DFT results

Q: What does TASK give for Na2ThBr2I4 [C2/m]?
A: The computed electronic band gap is 4.02 eV.